At the PBE0-D3(BJ)//ωB97X-D3(BJ) level, the gas-phase dissociative electron attachment e⁻ + MoOCl(OMe) → MoCl(OMe)⁻ + O (remark: not checked against measurements) shows a thermodynamic threshold energy at 0 K of 5.05 eV.

At the r2SCAN+rVV10//rev-vdW-DF2 level, the reaction Ru(PhEt)(chd)* + O* → Ru(cyclo[C(CH2CH2)CHCHCHCHCH])(chd)* + OH* on Ru(10-15) (PhEt: ethylbenzene, chd: 1,3-cyclohexadiene) (remark: this method puts whole depositions too far uphill; a bond is so stretched that an adsorbate may be little more than its pieces) shows a Δ$_r$E for separately adsorbed species of 0.43 eV.

According to r2SCAN+rVV10, a w-Al$_{0.67}$Sc$_{0.33}$N(0001) capacitor (Al(111) electrodes, shorted, V = 0) (10-cation-layer monodomain film, minority cations ordered in zigzag chains, sharp interfaces, fcc Al electrodes strained to the film lattice, layer index increasing in the direction of the polarization) (remark: not checked against measurements; an electrode reconstructed) has a N(E$_F$) in cation plane 7 of 0.00020 per eV per cation, a N(E$_F$) in cation plane 8 of 0.0012 per eV per cation, a N(E$_F$) in cation plane 9 of 0.0086 per eV per cation and a N(E$_F$) in cation plane 10 of 0.069 per eV per cation.

At the HSE06 level, Cd$_\text{Ga}$ in hexagonal GaN (lowest-energy configuration for each charge state) (remark: not checked against measurements) shows a ΔE^f (q = 0, hydrostatic, ΔV/V$_0$ = -1.5%) of 163 meV, a ΔE^f (q = 0, hydrostatic, ΔV/V$_0$ = +1.5%) of -160 meV, a formation enthalpy change of the defect in charge state 0 with -2% equibiaxial strain in the (001) plane of 261 meV, a formation enthalpy change of the defect in charge state 0 with +2% equibiaxial strain in the (001) plane of -306 meV, a change in defect formation energy at -1% strain under uniaxial stress along [100] for charge state 0, most favorable orientation of 26 meV and a change in defect formation energy at +1% strain under uniaxial stress along [100] for charge state 0, most favorable orientation of -78 meV.

At the ωB97M-V//r2SCAN+rVV10 level, the reaction BCl3(g) + H* → BCl2* + HCl(g) (exchange with a surface group; the two bonds swap partners) at a surface Si atom on H-covered Si(110) (1.25 nm² surface cell) (remark: not checked against measurements) shows an activation barrier from the adsorbed state of 2.24 eV, a relative energy of the transition state (zero = separated reactants) of 1.91 eV, an energy barrier of the reverse surface reaction, from adsorbed products of 1.26 eV and an overall activation energy, largest rise from any state to a later one, with desorption included of 2.24 eV.

According to r²SCAN, fcc Cu(111) leads across roughly 15 Å of liquid-quenched TaN (lowest-energy of 3 small models, layers bottom-up, close-packed directions parallel, leads aligned) (remark: this method missed its lab check; a learned potential made the glass) has a W$_{sep}$ (rigid) at the weakest rigid cut of 2.88 J m⁻², a work of separation after relaxation at the weakest rigid cleavage plane of 2.74 J m⁻², a rigid work of separation between the lower Cu and the TaN of 3.54 J m⁻² and a W$_{sep}$ (rigid), TaN to upper Cu of 3.47 J m⁻².

At the r²SCAN level, wurtzite-type GaN with lutetium substituted on 33.3% of the cation sites ((0001) film, +3% epitaxial strain, one Ga$_{32}$Lu$_{16}$N$_{48}$ SQS supercell) (remark: the same calculation in HSE06 missed its lab check) shows a calculated band gap E$_g$ (counting any defect levels) of 1.96 eV.

According to r2SCAN+rVV10, wurtzite-type GaN with lutetium substituted on 8.33% of the cation sites ((0001) film, -1% epitaxial strain, one Ga$_{44}$Lu$_4$N$_{48}$ SQS supercell) has a cell volume divided by the number of cation sites of 23.06 Å³, a c/a of 1.642, a mean dimensionless internal parameter, u of 0.3758 and an in-plane film stress, averaged over the two in-plane directions (tensile > 0) of -4.1 GPa.

At the r2SCAN ΔSCF on r2SCAN+rVV10 geometries level, a C atom (bonded to 3 H and Al; C-Al 1.94 Å) of intact adsorbed AlMe2Cl on (101) face of alpha-cristobalite SiO$_2$ carrying 4.9 hydroxyls per square nanometre as single silanols (coverage = 0.61/nm2) (remark: its lab check passed, but had no case like this) shows a BE(C 1s) relative to E$_{vac}$ of the surface prior to adsorption (single-line experimental calibration) of 288.76 eV.

At the r2SCAN ΔSCF on r2SCAN+rVV10 geometries level, a C atom (bonded to O and 2 C, and to O of the surface) of intact adsorbed acetylacetone (enol) on bare monoclinic HfO2(-111) (coverage 0.76 per nm²) (remark: not checked against measurements; at best metastable, as a reacted form is lower) shows a ΔE$_b$(C 1s) relative to the C site in an isolated Hacac molecule bonded to O and 2 C (non-H neighbors at 1.25, 1.43 and 1.50 Å) of 0.57 eV, an initial-state part of the C 1s shift (relative to C bonded to O and 2 C in gaseous Hacac, 1.25, 1.43 and 1.50 Å from its heavy neighbours) of 1.83 eV and a final-state (screening) part of the C 1s shift (relative to C bonded to O and 2 C in gaseous Hacac, 1.25, 1.43 and 1.50 Å from its heavy neighbours) of -1.26 eV.

According to rev-vdW-DF2//r2SCAN+rVV10, the reaction [C5H7O2]* + MoO2Br2 → Br* + [C5H7O2]MoO2Br* at a full inhibitor layer of acetylacetone (enol) (bound by Hacac → C5H7O2* + ½ H2; 3.3 per nm²) on bare (110) face of molybdenum (1.54 nm² supercell) (remark: not checked against measurements) has a ΔE$_r$ for forming the adsorbed products from the non-interacting reactants of -0.10 eV.

At the HSE06 (partly with r2SCAN force constants) + T-matrix and Boltzmann transport level, H$_\text{O}$ in rock-salt MgO (q = +1, n$_{def}$ = 1 × 10²⁰ cm⁻³, no scattering by free carriers) (remark: the same calculation in r2SCAN missed its lab check on dopants that give free carriers) shows an average defect scattering rate of 2 THz phonons from mass contrast alone of 0.030 ns⁻¹, an average defect scattering rate of 3 THz phonons from mass contrast alone of 0.14 ns⁻¹, an average defect scattering rate of 4 THz phonons from mass contrast alone of 0.37 ns⁻¹, an average defect scattering rate of 6 THz phonons from mass contrast alone of 1.2 ns⁻¹, an average defect scattering rate of 8 THz phonons from mass contrast alone of 1.5 ns⁻¹ and an average defect scattering rate of 12 THz phonons from mass contrast alone of 16 ns⁻¹.

According to LAK on r2SCAN geometries, an O atom (bonded to 1 In, 1 Ga and 1 Zn at 1.84 to 2.04 Å) in InGaZnO$_4$ quenched into the amorphous state at 270 K ps⁻¹ (quenched sample no. 1, free of defects) (remark: such values missed their lab check; a learned potential made the glass) has an electric quadrupole coupling constant C_Q of the O-17 nucleus of 5.36 MHz.

At the HSE06 (relaxed in HSE06) + transition-state theory with r2SCAN prefactors level, H interstitial in 3:2:1 (In:Ga:Zn) amorphous In-Ga-Zn oxide (remark: a learned potential made the glass; the activation energy is too high, to judge by measurements) shows a σ$_{Ea}$ of the defect diffusion coefficient over samples, charge +1, 100 to 400 °C of 0.20 eV.

At the HSE06 on r2SCAN+rVV10 geometries level, a polar o-phase (Pca21) ZrO$_2$ (001) film with 6 layers of metal ions and vacuum on both sides (polar axis: c, cell area: 27 Å², adsorbed H$_2$O: 4 per face, H⁺ moved from positive to negative face: 1) (remark: this method missed its lab check; some molecules are loosely bound and turn easily; sensitive to the arrangement of H; the k-mesh can miss a band edge) shows an IP (bulk VBM, P⁺ surface) of 7.36 eV and an IP (bulk VBM, P⁻ surface) of 7.48 eV.

At the r²SCAN level, Mn solute atom at the [001] symmetric tilt Σ5 (310) grain boundary in face-centred cubic Rh (area per solute atom of 0.91 nm²) (remark: only its sign was checked against measurements) shows a change in ideal work of separation per segregant atom, Rice-Wang thermodynamic model, segregant at its most favourable site on either fracture surface (negative if embrittling) of -0.42 eV and a ΔW$_{sep}$ per unit area with the solute on its preferred fracture surface, at the most stable site of -0.07 J m⁻².

According to LAK on r2SCAN geometries, an In atom (bonded to 5 O; 3.33 Å from the defect) (the lower in coupling of 2 such) at an O vacancy holding one H (charge -1; as H on metal; the missing O was bonded to 2 In, 1 Ga and 1 Zn; nearest metals In at 2.0 Å, Zn at 2.0 Å, Ga at 2.5 Å, In at 2.6 Å and Zn at 3.1 Å) in amorphous InGaZnO_x (In/Ga/Zn molar ratio 1/3/6) (remark: such values missed their lab check, which had only other elements; a learned potential made the glass; the structure isn't a minimum in HSE06; metals trap two of the electrons, and in HSE06 such forms are almost never as stable as charge +1; includes a lasting rearrangement of the glass; the sign means little, as η is near 1) has a C_Q (e²qQ/h) of ¹¹⁵In of -205 MHz.

At the ωB97M-V//PBE0-D3(BJ) level, the gas-phase reaction Bi(OEt)3 → Bi(OEt)2 + OEt (remark: not checked against measurements) shows an enthalpy of bond dissociation at 298 K of 266.0 kJ mol⁻¹, a ΔG$_{rxn}$ at 298 K and 1 bar of 210 kJ mol⁻¹, a ΔG$_{rxn}$ at 500 K and 1 bar of 170 kJ mol⁻¹ and a ΔG$_{rxn}$ at 700 K and 1 bar of 131 kJ mol⁻¹.

According to PBE0-D3(BJ)//ωB97X-D3(BJ), gas-phase C$_2$H$_4$⁺ formation via e⁻ + InF$_3$(C$_2$H$_4$) → InF$_3$ + C$_2$H$_4$⁺ + 2e⁻ (remark: not checked against measurements) has a thermodynamic threshold energy at 0 K of 10.97 eV.

At the ωB97M-V/SMD//B3LYP-D4 with 12 explicit outer waters level, aqueous [FeF2(H2O)4]⁺ (octahedral, sextet) shows a summed IAO partial charge of the outer waters of 0.53 e.

According to r2SCAN+rVV10, a surface Ir atom (bonded to H and 9 Ir; 0.1 Å above the adsorbate-free surface's top heavy atom) beside intact adsorbed SiH(NMe2)3 on adsorbate-free Ir (111) facet (coverage = 0.98/nm2) (remark: at best metastable, as a reacted form is lower) has a length of the Ir–H bond of 1.69 Å, a length of the shortest iridium–iridium bond of 2.73 Å and a longest Ir–Ir bond length of 2.74 Å.

At the LDA on r2SCAN+rVV10 geometries level, the 180° domain wall on (010) in polar orthorhombic (Pca21) Hf$_{0.75}$Zr$_{0.25}$O$_2$ (with the tetragonal pattern kept and the polar layers shifted by half a cell, cations ordered with one Zr in each 12-atom cell) (remark: not checked against measurements; the cell's two walls differ) shows an areal energy density of the domain wall of 376.5 mJ/m² and a barrier for rigid one-step wall motion, O staying in its cation tetrahedron of 144.9 mJ/m².

According to r²SCAN, a Ga atom (with a share of the trapped electrons; neighbours O at 1.86, 1.88 and 1.95 Å; nearest metal Zn at 2.34 Å; 2.62 Å from the defect) at interstitial H (charge -1; as a hydroxyl; nearest metals Zn at 2.3 Å, Zn at 2.4 Å, Ga at 2.5 Å, Ga at 2.6 Å and In at 2.6 Å) in amorphous InGaZnO_x (In/Ga/Zn molar ratio 3/1/1) (remark: a learned potential made the glass; it may ionize in a larger cell; metals trap two of the electrons, and in HSE06 such forms are almost never as stable as charge +1) has a sphere-projected s population difference for the same atom (defective minus defect-free) of 0.13.

At the CCSD(T)//ωB97X-D3(BJ) level, electron-impact dissociative attachment of RuCl2(NH2) gas forming RuCl(NH2) and Cl⁻ (remark: not checked against measurements) shows a thermodynamic threshold energy at 0 K of -0.46 eV.